{"compound": "Rb3CaMn2F9", "space_group": "P-3m1", "method": "r²SCAN+U", "electric field gradient V_zz at Ca [×10²¹ V/m²]": -0.27, "asymmetry parameter η of the Ca EFG tensor": 0.00, "modulus of the calcium nuclear quadrupole coupling e²Qq/h [MHz]": 0.266, "highest nuclear quadrupole resonance frequency of calcium [MHz]": 0.057, "electric field gradient V_zz at Mn [×10²¹ V/m²]": 0.112, "asymmetry parameter η of the Mn EFG tensor": 0.00}
{"compound": "Pd4PtIn", "space_group": "Cmmm", "method": "r2SCAN", "mean Bader basin volume V_Bader of Pd [Å3]": 15.5, "mean Bader basin volume V_Bader of Pt [Å3]": 18.1, "mean Bader basin volume V_Bader of In [Å3]": 13.7}
{"compound": "Y3Ga2Si2", "space_group": "C2/m", "method": "r2SCAN", "intraband plasma frequency [eV]": 3.23, "rms Fermi velocity ⟨v_F²⟩^(1/2) [×10⁵ m/s]": 4.32, "product of electrical resistivity ρ and carrier mean free path λ [×10⁻¹⁶ Ω m²]": 21.8, "lowest plasma frequency ω_p [eV]": 2.32, "largest principal plasma frequency [eV]": 3.83, "ρλ along the most favorable axis [×10⁻¹⁶ Ω m²]": 15.8}
{"compound": "Ag2HfTeO6", "space_group": "Fm-3m", "method": "r2SCAN", "computed electronic band gap [eV]": 2.22}
{"compound": "Y3Ir2PdSn3", "space_group": "P-62m", "method": "r2SCAN", "modulus of rigidity (G) [GPa]": 50.8, "elastic modulus [GPa]": 133, "Poisson's coefficient ν": 0.31, "mass per unit volume [g/cm³]": 9.69, "B [GPa]": 117, "A_U": 1.4}
{"compound": "AuCr2S4", "space_group": "Fd-3m", "method": "r²SCAN with spin–orbit coupling", "spin-only saturation magnetization μ₀M_s [T]": 0.47}
{"compound": "CsNaSnI6", "space_group": "P312", "method": "r²SCAN+rVV10", "computed electronic band gap [eV]": 1.33}
{"compound": "CaHfTaIr2", "space_group": "I-4m2", "method": "r2SCAN", "elastic stiffness C11 [GPa]": 207, "elastic stiffness C12 [GPa]": 128, "elastic stiffness C13 [GPa]": 114, "elastic stiffness C33 [GPa]": 212, "elastic stiffness C44 [GPa]": 39.7, "elastic stiffness C66 [GPa]": 74.9}
{"compound": "Cr3NiB2", "space_group": "Fmm2", "method": "r2SCAN", "elastic stiffness C44 [GPa]": 144, "elastic stiffness C55 [GPa]": 204, "elastic stiffness C66 [GPa]": 179}
{"compound": "K5HCl4", "space_group": "R-3m", "method": "r²SCAN+rVV10", "electric field gradient V_zz at H [×10²¹ V/m²]": -0.023, "asymmetry parameter η of the H EFG tensor": 0.00, "modulus of the hydrogen nuclear quadrupole coupling e²Qq/h [MHz]": 0.0016, "highest nuclear quadrupole resonance frequency of hydrogen [MHz]": 0.0012}
{"compound": "Ti3Ni12Al", "space_group": "P4/mmm", "method": "r2SCAN", "partial DOS of Ti 3d states at E_F per eV and Ti atom": 0.13, "partial DOS of Ni 3d states at E_F per eV and Ni atom": 0.40, "partial DOS of Al 3p states at E_F per eV and Al atom": 0.094}
{"compound": "TeO2", "space_group": "P-1", "method": "r2SCAN", "hull distance [meV atom⁻¹]": 27, "cohesive energy of the solid [eV atom⁻¹]": 3.68, "mass per unit volume [g/cm³]": 5.60, "ΔE_f with SOC [eV atom⁻¹]": -1.011, "lab value": "TeO2 (P41212): cohesive energy 3.57 eV per atom (heats of formation), formation enthalpy -322.6 kJ/mol (298 K); TeO2 (α (paratellurite), P41212): density 6 g/cm³ (single crystal)"}
{"compound": "Ca6Pd2N", "space_group": "P21/c", "method": "r2SCAN", "elastic stiffness C46 [GPa]": -0.9}
{"compound": "KPdPuS3", "space_group": "Cmcm", "method": "r2SCAN", "V/N [Å³ per atom]": 24.1}
{"compound": "ZrAgAl", "space_group": "Pnma", "method": "r2SCAN", "imaginary part of the interband dielectric function at 0.5 eV": 60, "imaginary part of the interband dielectric function at 0.75 eV": 55, "imaginary part of the interband dielectric function at 1 eV": 45, "imaginary part of the interband dielectric function at 1.25 eV": 39, "imaginary part of the interband dielectric function at 1.5 eV": 27, "imaginary part of the interband dielectric function at 2 eV": 18}
{"compound": "SrNiRhAl5", "space_group": "Imm2", "method": "r2SCAN", "Re(ε) at 633 nm": -5.5, "ε″(633 nm)": 13}
{"compound": "Ba2FeS3", "space_group": "Pnma", "method": "r²SCAN+rVV10", "mean Bader basin volume V_Bader of Ba [Å3]": 26.3, "mean Bader basin volume V_Bader of Fe [Å3]": 13.3, "mean Bader basin volume V_Bader of S [Å3]": 30.5}
{"compound": "Y2MgCoO6", "space_group": "P21/c", "method": "r²SCAN+U", "mean Bader basin volume V_Bader of Y [Å3]": 11.9, "mean Bader basin volume V_Bader of Mg [Å3]": 4.3, "mean Bader basin volume V_Bader of Co [Å3]": 6.5, "mean Bader basin volume V_Bader of O [Å3]": 12.1}
{"compound": "Tl3Ce2NpS6", "space_group": "C2/m", "method": "r²SCAN+rVV10", "m_e* (DOS) [m0]": 8.2, "conduction-band effective DOS at 300 K [cm⁻³]": 5.9e+20, "CB1–CB2 separation within the CBM spin channel [eV]": 0.00, "exchange splitting between the conduction band minima of the two spin channels [eV]": 0.29, "hole density-of-states effective mass [m0]": 16, "effective valence band density of states (300 K) [cm⁻³]": 1.6e+21}
{"compound": "Y5Rh2Au", "space_group": "I4/mcm", "method": "r2SCAN", "4d orbital population per Y atom (occupied states)": 2.0, "normalized first moment of the occupied Y 4d projected density of states about E_F [eV]": -1.97, "4d orbital population per Rh atom (occupied states)": 8.4, "normalized first moment of the occupied Rh 4d projected density of states about E_F [eV]": -2.68, "5d orbital population per Au atom (occupied states)": 9.6, "normalized first moment of the occupied Au 5d projected density of states about E_F [eV]": -4.89}
{"compound": "Ba4CdRe2O12", "space_group": "R3m", "method": "r²SCAN shifted to the HSE06 gap", "ordinary-ray index of refraction at a wavelength of 589 nm": 2.29, "refractive index along the c axis at 589 nm": 2.25}
{"compound": "Y3Cu2Al7", "space_group": "R-3m", "method": "r2SCAN", "imaginary part of the interband dielectric function at 0.5 eV": 41, "imaginary part of the interband dielectric function at 0.75 eV": 24, "imaginary part of the interband dielectric function at 1 eV": 24, "imaginary part of the interband dielectric function at 1.25 eV": 28, "imaginary part of the interband dielectric function at 1.5 eV": 31, "imaginary part of the interband dielectric function at 2 eV": 29}
{"compound": "MgPt5As", "space_group": "P4/mmm", "method": "r2SCAN", "nearest-neighbour Pt–As distance [Å]": 2.52, "nearest-neighbour Mg–Pt distance [Å]": 2.79}
{"compound": "PbIrBr6", "space_group": "C2/m", "method": "r²SCAN+rVV10", "mean net atomic charge of Pb from Bader analysis [e]": 1.21, "mean net atomic charge of Ir from Bader analysis [e]": 0.77, "mean net atomic charge of Br from Bader analysis [e]": -0.33}
{"compound": "C11H12FIN4O3", "space_group": "P1", "method": "r²SCAN with spin–orbit coupling", "spin splitting ΔE_VB [meV]": 0.00, "conduction-band spin splitting Δ_c [meV]": 0.00}
{"compound": "C15H10Br2N2O2", "space_group": "P-1", "method": "r²SCAN with spin–orbit coupling", "SOC-corrected r2SCAN band gap [eV]": 2.12}
{"compound": "Dy3FeO6", "space_group": "Cmc21", "method": "r²SCAN+U", "V/N [Å³ per atom]": 13.2}
{"compound": "SrFe(TeO3)2", "space_group": "C2/c", "method": "r²SCAN+U", "nearest-neighbour Te–O distance [Å]": 1.84, "nearest-neighbour Fe–O distance [Å]": 2.01, "nearest-neighbour Sr–O distance [Å]": 2.50}
{"compound": "FeV2(PO4)3", "space_group": "P-1", "method": "r²SCAN+U", "bulk modulus K [GPa]": 146}
{"compound": "CaY4Al5", "space_group": "P4/mmm", "method": "r2SCAN", "reflectance at 450 nm [%]": 59, "reflectance at 550 nm [%]": 61, "reflectance at 633 nm [%]": 60, "reflectance at 650 nm [%]": 61}
{"compound": "Fe3GaAl", "space_group": "R-3m", "method": "r2SCAN", "L* value": 81, "CIE 1976 a* coordinate": 0.00, "b*": 4, "CIELAB chroma C*": 4}
{"compound": "LaPdAg2", "space_group": "Cmcm", "method": "r2SCAN", "elastic stiffness C11 [GPa]": 116, "elastic stiffness C12 [GPa]": 66.2, "elastic stiffness C13 [GPa]": 83.5, "elastic stiffness C22 [GPa]": 139, "elastic stiffness C23 [GPa]": 66.6, "elastic stiffness C33 [GPa]": 97.4}